Task: estimate the PBEsol result for a Pd atom occupying a Co lattice site (PdCo) (site 1 of 2) in NbWCo6 (P-6m2) (1/18 substitution).
Answer: substitution energy 0.4 eV

Q: What does PBEsol give for an Y atom occupying a Ti lattice site (YTi) in δ′-dititanium nitride (1/20 substitution)?
A: The substitution energy is 1.6 eV.

Task: estimate the HSE06 result for a Ni atom occupying a Co lattice site (NiCo) in B2 cobalt monoaluminide (Pm-3m) (1/16 substitution).
Answer: substitution energy 0.0 eV

Q: What does HSE06 give for a Cu atom occupying a Zn lattice site (CuZn) in Y3Zn (P4/mmm) (1/8 substitution)?
A: The substitution energy is 0.4 eV.

Task: estimate the r2SCAN result for a Sn atom occupying an As lattice site (SnAs) (site 2 of 2) in Ti3Ni4As4 (I-42m) (1/12 substitution).
Answer: substitution energy 1.6 eV

Task: estimate the r2SCAN result for Ge substituting for Al (site 2 of 5) in La2AgAl7 (P-4m2) (1 in 28).
Answer: substitution energy 0.3 eV

Q: What does r2SCAN give for Ge substituting for As in BaZrAs2O8 (P-3) (1 in 6)?
A: The substitution energy is 1.4 eV.

Q: What does PBEsol give for a Ga atom occupying a Pb lattice site (GaPb) in PbRu2ZrO6 (R3) (1/4 substitution)?
A: The substitution energy is -0.9 eV.

Q: What does optB86b-vdW give for a Sc atom occupying a Zr lattice site (ScZr) in Hf3ZrO8 (I-42m) (1/5 substitution) (remark: doubtful: it includes the strain energy of another functional's geometry)?
A: The substitution energy is 2.6 eV.

Task: estimate the MACE-MPA-0 (machine-learned potential) result for a S atom occupying a N lattice site (SN) (site 4 of 6) in ScGa2Al3N6 (P3m1) (1/18 substitution).
Answer: substitution energy 1.5 eV

Task: estimate the PBEsol result for an As atom occupying a Ge lattice site (AsGe) in GeSi7 (R-3m) (biaxial ε_∥ = +0.8% in (0001) ({111} in cubic indices), 1/4 substitution).
Answer: substitution energy -0.3 eV

Task: estimate the HSE06+D3(BJ) result for a Bi atom occupying a Si lattice site (BiSi) in silicon(IV) sulfide (P2_1/c) (1/12 substitution) (remark: doubtful: it includes the strain energy of another functional's geometry).
Answer: substitution energy 3.1 eV